DFT results

1. ordered Ta0.5Nb0.5VO5 in Amm2: RPBE (remark: doubtful) hole eff. mass (directional harmonic avg.) 1.830 mₑ
2. ordered MoS1.5Se0.5 in Pm: rVV10 hole eff. mass (directional harmonic avg.) 0.808 mₑ
3. Sc2SiGeO7 in Cm: GGA-PBE (remark: doubtful) hole eff. mass (directional harmonic avg.) 3.088 mₑ
4. LaLu3Zr4O14 in R-3m: GGA-PBEsol (remark: doubtful) hole eff. mass (directional harmonic avg.) 1.316 mₑ
5. ordered Al0.75In0.25P0.5Sb0.5 in Fmm2: DFT-LDA hole eff. mass (directional harmonic avg.) 0.181 mₑ
6. 2H-CdI2, freestanding sheet, thickness 1 layer: DFT-LDA hole eff. mass (directional harmonic avg.) 0.685 mₑ
7. SnGe2O6 in C2: DFT-LDA (remark: doubtful) hole eff. mass (directional harmonic avg.) 5.221 mₑ
8. Sn2PbCdZnSe5 in Cm: AM05 hole eff. mass (directional harmonic avg.) 0.323 mₑ